| crystal | case | functional | remark | quadrupole coupling C_Q of ²H [MHz] | field-gradient asymmetry η |
|---|---|---|---|---|---|
| a-InGaZnO4 | H atom (neighbours Ga at 1.59 Å (which has 3 O), Zn at 1.88 Å (4 O); nearest O at 2.59 and 2.79 Å) at an O vacancy holding one H (charge -1; as H on metal; the missing O was bonded to 1 In, 1 Ga and 1 Zn; nearest metals Ga at 1.8 Å, Zn at 2.1 Å, In at 2.6 Å, Zn at 2.7 Å and Zn at 3.3 Å) | DFT-r2SCAN | such values missed their lab check, which had only other elements; a learned potential made the glass; it may ionize in a larger cell; metals trap two of the electrons, and in HSE06 such forms are almost never as stable as charge +1; includes a lasting rearrangement of the glass | 0.074 | 0.26 |
| In-Ga-Zn oxide (amorphous, 2:1:1 metal atomic ratio) | H atom (neighbours In at 1.83 Å (which has 4 O), In at 2.09 Å (5 O); nearest O at 2.90 and 2.97 Å) at an O vacancy holding one H (charge +1; as H on metal; the missing O was bonded to 2 In and 1 Ga; nearest metals In at 2.1 Å, In at 2.1 Å, Ga at 2.8 Å, Zn at 3.7 Å and Ga at 3.9 Å) | DFT-r2SCAN | such values missed their lab check, which had only other elements; a learned potential made the glass; includes a lasting rearrangement of the glass | 0.053 | 0.21 |